{"formula": "LaAcN2", "sg": "No. 166", "xc": "r2SCAN+rVV10", "G [GPa]": 67, "Young modulus [GPa]": 170}